According to PBEsol, iron diboride in Pnma, orthorhombic has a formation energy from the elements of -0.37 eV atom⁻¹.

At the PBE level, HfN₃Zr₂ in P3̄m1, trigonal (remark: doubtful: it includes the strain energy of another functional's geometry) shows a formation energy from the elements of -1.73 eV atom⁻¹.

According to revPBE, α-cristobalite germanium dioxide in P4₁2₁2, tetragonal (remark: doubtful: it includes the strain energy of another functional's geometry) has a formation energy from the elements of -1.26 eV atom⁻¹. When GeO2 (amorphous) is measured, the formation enthalpy is -128.3 kcal/mol (298 K, glass).

At the PET-MAD-S 1.6 (machine-learned potential) level, Al4GaP4Sb in Cm shows a formation energy from the elements of -0.55 eV atom⁻¹.

At the LAK level, HgSeTeZn in P3m1, trigonal (remark: doubtful: it includes the strain energy of another functional's geometry) shows a formation energy from the elements of -0.35 eV atom⁻¹.

According to PBE, tantalum pentoxide in Pmmn, orthorhombic has a formation energy from the elements of -2.92 eV atom⁻¹. When Ta2O5 (β) is measured, the formation enthalpy is -489 kcal/mol (powder, 298.15 K, combustion bomb calorimetry).

At the PBE level, Ge₃Si₂Sn₇ in P3m1, trigonal shows a formation energy from the elements of 0.10 eV atom⁻¹.

At the PBEsol level, Cd₉HgS₁₂Zn₂ in Cm, monoclinic shows a formation energy from the elements of -0.61 eV atom⁻¹.

At the PBEsol level, a nanosheet of S₈TiZr₃ shows a formation energy from the elements of -1.49 eV atom⁻¹.

According to PET-MAD-S 1.6 (machine-learned potential), MoW in Cmmm, orthorhombic has a formation energy from the elements of -0.01 eV atom⁻¹.

According to PBE, epsilon-iron monosilicide (remark: doubtful: it includes the strain energy of another functional's geometry) has a formation energy from the elements of -0.51 eV atom⁻¹. Measurements on FeSi (P213) find a formation enthalpy of -80.4 kJ/mol, or -0.417 eV/atom (298 K).

At the PBE+rVV10L level, MnP-type iridium monosilicide in Pnma, orthorhombic shows a formation energy from the elements of -0.69 eV atom⁻¹. When it is measured, the formation enthalpy is -128 kJ/mol (298 K).

According to LDA, Pb₃S₃SeSn in Pm3̄m, cubic has a formation energy from the elements of -0.53 eV atom⁻¹.

At the rev-vdW-DF2 level, Sc2AlIn3N6 in Cm (remark: doubtful: it includes the strain energy of another functional's geometry) shows a formation energy from the elements of -0.81 eV atom⁻¹.

According to RPBE, copper gallium telluride in R3̄m, rhombohedral (remark: doubtful: it includes the strain energy of another functional's geometry) has a formation energy from the elements of -0.07 eV atom⁻¹. Experiment gives CuGaTe2 (I-42d) a formation enthalpy of -168.2 kJ/mol.

At the r²SCAN+D3(BJ) level, a nanosheet of MoSSe in P3̄m1, trigonal (1 monolayer) shows a formation energy from the elements of -0.81 eV atom⁻¹.

According to MACE-MPA-0 (machine-learned potential), BiNaO₆TiZr in Cm, monoclinic has a formation energy from the elements of -2.59 eV atom⁻¹.

According to LDA, a nanosheet of Se₆VZr₂ (remark: doubtful: it includes the strain energy of another functional's geometry) has a formation energy from the elements of -1.05 eV atom⁻¹.

According to PBEsol, FeMoSi₂ in P2₁, monoclinic has a formation energy from the elements of -0.44 eV atom⁻¹.

According to MACE-MPA-0 (machine-learned potential), Pd₅Sr in P6/mmm, hexagonal has a formation energy from the elements of -0.38 eV atom⁻¹.

According to PET-MAD-S 1.6 (machine-learned potential), a sheet of GeSb2Se4 in R3m (1 layer) (remark: doubtful: it includes the strain energy of another functional's geometry) has a formation energy from the elements of -0.20 eV atom⁻¹.

According to r²SCAN+rVV10, a nanosheet of CuO₄Sn₃ in Pmm2, orthorhombic (1 monolayer) has a formation energy from the elements of -1.10 eV atom⁻¹.

According to PET-OMat-S (machine-learned potential), Co₂NiRuSi₈ in I4/mmm, tetragonal has a formation energy from the elements of -0.39 eV atom⁻¹.

According to PBEsol, Ge₃SiTi₂ in P2/c, monoclinic has a formation energy from the elements of -0.55 eV atom⁻¹.